DFT results

reaction Si₂H₆* → SiH₃SiH₂* + H* on Ni/Si-terminated NiSi(111) precovered with 1.9 (Cp) per nm², slab area 1.54 × 10⁻¹⁴ cm² per cell
functional: harmonic transition-state theory on RPBE//rev-vdW-DF2
remark: getting through the layer probably has a higher barrier
log10 of the reverse reaction rate per site in s⁻¹ at unit coverages and 300 °C: -0.3
log10(sr) at 300 °C, with sr the reactive sticking coefficient without blocking by the layer: -7.3

reaction Ru(cymene)(chd)* → Ru(cyclo[C(CH(CH3)2)CHCHC(CH2)CHCH])(chd)* + H* on Ru(0001), chd: 1,3-cyclohexadiene, cymene: p-cymene
functional: harmonic transition-state theory on RPBE//rev-vdW-DF2
remark: an adsorbate's ring lies on the surface, and has nearly left its metal
log10 of the reverse reaction rate per site in s⁻¹ at unit coverages and 300 °C: -5.7